[r2SCAN+rVV10] CdAs2 (space group P21/c): magnetization M = 0.00 Bohr magnetons per atom